Computed values

monoclinic Y₃Cu₃Al (C2/m, No. 12); r²SCAN; states at Fermi level: 0.74 per eV per atom; unenhanced Sommerfeld coefficient: 12.25 mJ/(mol K²)
monoclinic Ba₅P₃ (C2/m, No. 12); r2SCAN+rVV10; energy above hull: 51 meV/atom; cohesive energy: 3.86 eV/atom; density: 4.60 g/cm³
monoclinic BaSn₂O₃ (C2, No. 5); r²SCAN; rms displacement along one axis at 298 K (Ba): 0.118 Å; rms displacement along one axis at 298 K (Sn): 0.114 Å; rms displacement along one axis at 298 K (O): 0.133 Å
CuAu-ordered CuAlSe2 (P-4m2); r2SCAN+rVV10; rms displacement at 298 K (Cu, c): 0.163 Å; rms displacement at 298 K (Cu, perpendicular to c): 0.149 Å; rms displacement at 298 K (Al, c): 0.140 Å; rms displacement at 298 K (Al, perpendicular to c): 0.101 Å; rms displacement at 298 K (Se, c): 0.129 Å; rms displacement at 298 K (Se, perpendicular to c): 0.119 Å
C15 PrPt₂, p-type transport; HSE; highest power factor over relaxation time (300 K): 5.0 ×10¹⁰ W/(m K² s); highest power factor over relaxation time (600 K): 14 ×10¹⁰ W/(m K² s); highest power factor over relaxation time (900 K): 24 ×10¹⁰ W/(m K² s)
rhombohedral Ca₃Au₂Al₇ (R-3m, No. 166), 197Au Mössbauer effect; r²SCAN; quadrupole splitting (Au): -1.68 mm/s; field gradient Vzz (Au): -15.8 ×10²¹ V/m²; field gradient's asymmetry (Au): 0.00
cubic Si(111)/monoclinic ScAl₃N₄(010) [wurtzite (11-20)] stack; r2SCAN+rVV10; work of separation: 1.95 J/m²; interface dipole: 1.81 eV
tetragonal CrMnPt₆ (P4/mmm, No. 123); r2SCAN+SOC; magnetic anisotropy constant: 0.89 MJ/m³; magnetic anisotropy energy: 0.33 meV per magnetic atom
triclinic Ba(PF₆)F (P-1, No. 2), F-site Cl, Wyckoff 2i, x = 0.28, y = 0.59, z = 0.59, growth conditions giving the defect its lowest formation energy; r2SCAN with HSE06 band edges (remark: further charges may be stable); formation energy with Fermi level at valence band top (charge 0): 0.73 eV
monoclinic Sr₂Zr₃O₈ (C2/m, No. 12), Sr self-interstitial, at the chemical potential limit most favorable to the defect; r2SCAN with HSE06 band edges (remark: further charges may be stable); formation energy with Fermi level in mid gap: -0.74 eV
trigonal Ni₂RhIr₂ (P-3m1, No. 164); r²SCAN; field gradient Vzz (Ni): -0.59 ×10²¹ V/m²; quadrupole coupling size (Ni): 2.30 MHz; highest NQR line (Ni): 1.15 MHz
orthorhombic NbMnNiIr (Pmmm, No. 47); r2SCAN+SOC; magnetic anisotropy constant: 1.94 MJ/m³; magnetic anisotropy energy: 0.67 meV per magnetic atom; magnetic anisotropy field: 8.3 T
rhombohedral Ba₂Mg₆RhZn (R-3m, No. 166); r²SCAN; resistivity times mean free path along worst axis: 30.2 ×10⁻¹⁶ Ω m²
rhombohedral BiAuS₂ (R-3m, No. 166); r2SCAN+rVV10; quadrupole coupling size (Au): 638 MHz; highest NQR line (Au): 319 MHz
monoclinic Cu₃(TeO₃)₂Br₂ (C2/m, No. 12); r²SCAN; magnon bandwidth: 208 meV
tetragonal MnRu₅Ga₄ (P4/mmm, No. 123); r2SCAN+SOC; orbital moments (spins along c, Mn): 0.029 μB; orbital moments (spins along a, Mn): 0.024 μB
monoclinic Sr₂HgNpO₆ (C2/m, No. 12); r²SCAN; quadrupole coupling size (Hg): 277 MHz; highest NQR line (Hg): 140 MHz
triclinic CsMn₂P₆O₁₈ (P-1, No. 2); r2SCAN+U shifted to the HSE06 gap; refractive index at 589 nm: 1.97; onset of direct absorption at 10 per μm: 2.05 eV; direct absorption at 589 nm: 27 per μm
monoclinic Mg₂HfO₄ (C2/m, No. 12), Hf-site Mn, at the chemical potential limit most favorable to the defect; r2SCAN with HSE06 band edges (remark: further charges may be stable); formation energy with Fermi level at valence band top (charge +3): 1.86 eV; formation energy with Fermi level at valence band top (charge +1): 1.53 eV; formation energy with Fermi level at valence band top (charge 0): 1.27 eV; formation energy with Fermi level at valence band top (charge -1): 4.03 eV; formation energy with Fermi level at valence band top (charge -2): 8.14 eV
triclinic Sr₆Cr₂RuO₁₂ (P-1, No. 2); r2SCAN+SOC; magnetic anisotropy constant: 0.14 MJ/m³; magnetic anisotropy energy: 0.081 meV per magnetic atom
monoclinic LaVO₃ (P2₁/c, No. 14); r2SCAN+U; electron mass (at 6° from the normal to the bc plane): 7.3 m_e; electron mass (at 6° from c): 16 m_e; electron mass (along b): 25 m_e
Cd4Te3S (Pmm2); r2SCAN+rVV10; rms displacement at 298 K (S, a): 0.123 Å; rms displacement at 298 K (S, b): 0.128 Å; rms displacement at 298 K (S, c): 0.138 Å
orthorhombic Ba₂MnZrSe₅ (Cmc2₁, No. 36); r²SCAN; slowest magnon speed: 0.11 km/s
tetragonal SrLaMg₂Co (P4/mmm, No. 123); r2SCAN+SOC; magnetic anisotropy constant: 0.096 MJ/m³; magnetic anisotropy energy: 0.085 meV per magnetic atom
orthorhombic SrAl₂O₄ (Ama2, No. 40); r²SCAN; powder d: 0.47 pm/V; largest d with pump and harmonic polarised alike: 0.58 pm/V; Miller ratio: 0.086 pm/V
ilmenite-type MgGeO₃, O self-interstitial; r2SCAN with HSE06 band edges (remark: further charges may be stable); emission width at 300 K (electron capture at charge +1): 0.80 eV
In₄₀O₆₀ glass, O-site N, ⟨…⟩ over sites; HSE (remark: this method missed its lab check; a learned potential made the glass); vertical level above valence band (charge 0 to +1): -0.04 eV; vertical level below conduction band (charge 0 to +1): 2.12 eV; vertical level above valence band (charge -1 to 0): 0.56 eV; vertical level below conduction band (charge -1 to 0): 1.56 eV
tetragonal ScTa₄Ru₅ (P4/mmm, No. 123); r²SCAN; universal anisotropy index: 0.78
WCrIr6 (P4/mmm); r²SCAN; field gradient Vzz (Cr): -0.14 ×10²¹ V/m²; quadrupole coupling size (Cr): 0.494 MHz; highest NQR line (Cr): 0.247 MHz
Pm-3m KMnF3(110) on Pnma GdScO3(001); r2SCAN+rVV10; interface dipole: 0.67 eV
Hf3Ni4Ge4 (Immm), neutral Ge vacancy, site 4h at 0 0.2 0.5, Ge-rich; r²SCAN (remark: ends as Ni on Ge's site, 4.5 Å from a vacancy of Ni); defect formation energy: 2.43 eV
tetragonal Fr₂AgCuF₆ (I4/mmm, No. 139); r2SCAN shifted to the HSE06 gap; direct absorption at 589 nm: 1.4 per μm